Formula & Symmetry & System & Theory & Remark & Result \\
\hline
NbS & P$\bar{6}$m2 & dilute-limit Si incorporation & r2SCAN & it replaces S & heat of solution ΔH$_{sol}$ at the solubility limit 0.30 eV; ΔV on adding the solute 2.0 Å³ per solute atom \\
InGa$_2$As$_3$ & Cc & V$_{\mathrm{Ga}}$ center, 4a site, fractional coordinates 0.5, 0.25, -0.0, growth limit where the defect forms most readily & r2SCAN+rVV10 with HSE06 band edges & - & defect formation energy of the +1 charge state for E$_F$ at the valence band edge 1.74 eV; defect formation energy of the 0 charge state for E$_F$ at the valence band edge 2.48 eV; defect formation energy of the -1 charge state for E$_F$ at the valence band edge 3.26 eV; defect formation energy of the -3 charge state for E$_F$ at the valence band edge 4.14 eV \\
AgMg$_2$AlTe$_4$ & I$\bar{4}$2m & Mg$_{\mathrm{Ag}}$ center, optimal growth conditions for forming the defect & r2SCAN+rVV10 with HSE06 band edges & further charges may be stable & defect formation energy at mid-gap 0.46 eV \\
ZnWN$_2$ & P6$_3$/mmc & Al$_{\mathrm{Zn}}$ center, at the chemical potentials of the host's decomposition phases & r2SCAN with HSE06 band edges & further charges may be stable & defect formation energy of the +1 charge state for E$_F$ at the valence band edge 0.41 eV; defect formation energy of the 0 charge state for E$_F$ at the valence band edge 1.36 eV \\
BaSr$_2$MgSi$_2$O$_8$ & P$\bar{3}$m1 & V$_{\mathrm{Sr}}$ center & r2SCAN with HSE06 band edges & further charges may be stable & (−1/−2) level relative to the valence band maximum 1.67 eV; (−1/−2) level's depth below the conduction band minimum 4.99 eV \\
scheelite-type SrCrO$_4$ & - & F$_{\mathrm{O}}$ center, optimal growth conditions for forming the defect & r2SCAN with HSE06 band edges & further charges may be stable & defect formation energy of the +1 charge state for E$_F$ at the valence band edge -1.22 eV; defect formation energy of the 0 charge state for E$_F$ at the valence band edge 1.15 eV \\
yavapaiite-type BaGe(PO$_4$)$_2$ & - & H$_{\mathrm{i}}$ center & r2SCAN with HSE06 band edges & - & (+1/−1) level relative to the valence band maximum 4.58 eV; (+1/−1) level's depth below the conduction band minimum 1.96 eV \\
Ba$_3$S$_4$I$_2$ (001) & C2/c & top layer a half layer of S, then I, S, 3 Ba, S, I and 2 S, from the bulk band edges & r2SCAN+rVV10 & - & ionisation energy 5.9 eV \\
Cu$_2$GaBSe$_4$ (101) & I$\bar{4}$ & top layer Cu, then Se and Cu, from the bulk band edges & r2SCAN & - & ionisation energy 4.9 eV \\
Co$_7$Ni (110) & Fm$\bar{3}$m & top layer a half layer of Co, then Co$_3$Ni & r2SCAN & - & work function 4.6 eV \\
chalcopyrite CdSiAs$_2$ & - & As$_{\mathrm{Si}}$ center & r2SCAN with HSE06 band edges & - & emission FWHM at 300 K for hole capture in charge state 0 0.21 eV \\
zinc-blende GaAs & F-43m & In on Ga's site next to Si on As's site & HSE06 & In_Ga–Si_As(0) may not be converged & total magnetisation (charge state 0) 1 μB \\
ordered Sn$_{0.5}$Ge$_{0.5}$O$_2$ & I4$_1$md & - & r2SCAN with HSE06 band edges & - & p-type doping limit above the VBM 0.81 eV; depth of the n-type pinning level below E$_C$ -1.78 eV \\
YBi(PO$_4$)$_2$ & I$\bar{4}$m2 & Bi$_{\mathrm{i}}$ center & r2SCAN with HSE06 band edges & further charges may be stable & (0/−1) level relative to the valence band maximum 4.07 eV; (0/−1) level's depth below the conduction band minimum 2.17 eV; (−1/−2) level relative to the valence band maximum 5.07 eV; (−1/−2) level's depth below the conduction band minimum 1.18 eV; (−2/−3) level relative to the valence band maximum 5.15 eV; (−2/−3) level's depth below the conduction band minimum 1.09 eV \\
α-Ge & - & C$_{\mathrm{Ge}}$–Li$_{\mathrm{i}}$ pair & HSE06 & shallow levels aren't counted & most favorable charge state for all E$_F$ from VBM to CBM 1 e \\
Au$_2$O$_3$ & Fdd2 & Au$_{\mathrm{i}}$ center & r2SCAN with HSE06 band edges & - & ZPL energy for electron capture by the +2 charge state 1.85 eV; E$_{rel}$ (e⁻ capture at q = +2) 0.10 eV; emission maximum assuming radiative electron capture by a center of charge +2 1.75 eV; spectral width of the emission at T = 300 K (e⁻ capture, initial q = +2) 0.17 eV \\
TbSF & P4/nmm & F$_{\mathrm{S}}$ center, optimal growth conditions for forming the defect & r2SCAN with HSE06 band edges & - & defect formation energy at mid-gap -0.53 eV \\
half-Heusler VRuSb (111) & F$\bar{4}$3m & top layer Sb, then Ru, from the bulk band edges & HSE06 & - & ionisation energy 5.0 eV \\
Bi2Ti4O11 & C2/c & interstitial O, in the growth that favours it most & r2SCAN with HSE06 band edges & - & defect formation energy at mid-gap 1.78 eV \\
CsCl-type ScPd (111) & - & top layer Sc, then Pd & r2SCAN & - & work function 2.7 eV \\
beta-Ga2O3 & C2/m & S on O's site & HSE06 & S_O(+4) may not be converged; the host may rearrange around S_O(+4); shallow levels aren't counted & q$_{max}$ (most positive stable charge) 4 e \\
Yb$_5$Pb$_3$ & P6$_3$/mcm & dilute-limit Al incorporation & r2SCAN & it replaces Pb; with a chemical potential of -0.84 eV for the replaced atom & heat of solution ΔH$_{sol}$ from the pure element 0.51 eV \\
Na$_8$GeAs$_4$ & Fd$\bar{3}$m & Ge$_{\mathrm{As}}$ center, optimal growth conditions for forming the defect & r2SCAN with HSE06 band edges & - & defect formation energy at mid-gap 0.87 eV \\
Al$_{3.5}$Rh$_{0.5}$C$_3$ & R$\bar{3}$m & randomly mixed alloy & r2SCAN & Its Rh was calculated without spin, though such an ion may have a moment. In our three tests the state with spin was the lower, so these values may be a wrong state's & ΔE$_{mix}$ 113.3 meV atom⁻¹; ΔH$_{mix}$/[x(1 − x)] 1.813 eV per shared site; mass density 3.71 g/cm3; excess volume relative to Vegard's law 0.8 % \\